Computed values

When the (11-22) symmetric tilt boundary of hcp ruthenium with tilt axis [1-100] (loaded normal to the GB at 0 K, lateral dimensions fixed, 44-site bicrystal, minimum width 4.7 Å, GB spacing 13 Å, 450 eV cutoff, strain relative to the clean bicrystal length, tension positive) is calculated with r²SCAN, the normal stress (at 0% strain) is 0.0 GPa, the normal stress (at 3% strain) is 15.6 GPa, the normal stress (at 6% strain) is 27.3 GPa, the normal stress (at 9% strain) is 35.7 GPa and the normal stress (at 12% strain) is 37.5 GPa.
When the Σ5 (210)[001] symmetric tilt grain boundary in CsCl-type NiAl (loaded normal to the GB at 0 K, lateral dimensions fixed, 88-site bicrystal, minimum width 5.7 Å, GB spacing 14 Å, 450 eV cutoff, strain relative to the clean bicrystal length, tension positive) is calculated with RPBE (remark: not fully relaxed), the normal stress (at 14.25% strain) is 10.6 GPa, the normal stress (at 15% strain) is 10.6 GPa, the normal stress (at 18% strain) is 10.5 GPa and the normal stress (at 21% strain) is 10.8 GPa.
We ran r²SCAN on fcc Ir Σ5(310)[001] STGB (Th on a host site at the boundary) (1 Th/(0.23 nm² GB), tension ⊥ GB, T = 0 K, fixed lateral cell, 44-site bicrystal, min. width 3.9 Å, GB–GB distance 14 Å, ε vs. clean bicrystal length, tension > 0) and found that its normal stress (at 18% strain) is 21.3 GPa.
When the (11-21)[1-100] symmetric tilt grain boundary in hcp Ti (pulled along its normal at 0 K with the lateral lattice held, 36-site bicrystal 5.1 Å across at its narrowest with boundaries 13 Å apart, 520 eV cutoff, strain counted from the clean bicrystal's length, tension positive) is calculated with PBEsol (remark: a lower structure of the boundary may exist; the cell's two boundaries interact), the normal stress (at 18% strain) is 16.5 GPa, the normal stress (at 21% strain) is 17.5 GPa and the normal stress (at 24% strain) is 18.4 GPa.
We ran RPBE on Zn substituting for Cu at the Σ5 (310)[001] symmetric tilt grain boundary in fcc Cu (one Zn atom per 0.20 nm² of boundary, pulled along its normal at 0 K with the lateral lattice held, 40-site bicrystal 3.6 Å across at its narrowest with boundaries 12 Å apart, strain counted from the clean bicrystal's length, tension positive) and found that its normal stress (at 0% strain) is -0.6 GPa, its normal stress (at 3% strain) is 3.5 GPa, its normal stress (at 6% strain) is 6.6 GPa, its normal stress (at 9% strain) is 9.4 GPa, its normal stress (at 12% strain) is 11.6 GPa and its normal stress (at 15% strain) is 12.6 GPa.